Computed values

compound & system & functional & remark & result \\
\hline
gallium(III) nitride & Ge-on-N substitution (GeN), net charge -1 e & r²SCAN & such values missed their lab check & mean N 1s BE shift vs. defect-free bulk in the initial-state approximation (9 atoms 3.3 Å from the defect centre, lower-valued of 2 groups at this distance) -0.50 eV; initial-state N 1s core-level shift (CLS, binding-energy scale) from pristine bulk for one atom in the shell 3.3 Å from the defect center, higher in value of the shell's 2 site classes -0.47 eV \\
β-trisilicon tetranitride & Si-vacancy pair (SiN–VN), net charge 0, on 3-fold N (N–Si distance 1.73 Å) and 3-fold N (N–Si distances 1.73 to 1.74 Å) sites & r²SCAN & such values missed their lab check & initial-state N 1s core-level shift (CLS) in binding energy vs. pristine bulk, mean over 2 atoms 2.7 Å from the defect centre -0.04 eV; initial-state N 1s core-level shift (CLS) in binding energy vs. pristine bulk, mean over 2 atoms 2.9 Å from the defect centre -0.15 eV; initial-state N 1s core-level shift (CLS) in binding energy vs. pristine bulk, mean over 2 atoms 3.0 Å from the defect centre 0.44 eV; initial-state shift in N 1s core-electron binding energy (ΔCEBE) from its perfect-crystal value, for a single atom 3.2 Å from the defect center 0.51 eV; nitrogen 1s initial-state core-level shift (CLS) in binding energy with respect to the pristine crystal, for the one atom with the lower value among 2 inequivalent types 3.8 Å from the center of the defect -0.06 eV; initial-state N 1s core-level binding energy shift relative to the pristine crystal, averaged over 2 atoms at 3.8 Å from the defect center (higher value of 2 inequivalent site types at that distance) 0.08 eV \\
aluminium nitride & Ge-vacancy pair (GeAl–VAl), net charge -2 e & r²SCAN & such values missed their lab check & initial-state shift in N 1s core-electron binding energy (ΔCEBE) from its perfect-crystal value, for a single atom 1.2 Å from the defect center -1.39 eV; initial-state shift in N 1s core-electron binding energy (ΔCEBE) from its perfect-crystal value, for a single atom 2.1 Å from the defect center -0.08 eV; initial-state N 1s core-level shift (CLS) in binding energy vs. pristine bulk, mean over 2 atoms 2.6 Å from the defect centre -2.52 eV; initial-state N 1s core-level shift (CLS) in binding energy vs. pristine bulk, mean over 2 atoms 3.0 Å from the defect centre 0.03 eV; initial-state shift in N 1s core-electron binding energy (ΔCEBE) from its perfect-crystal value, for a single atom 3.7 Å from the defect center -2.21 eV \\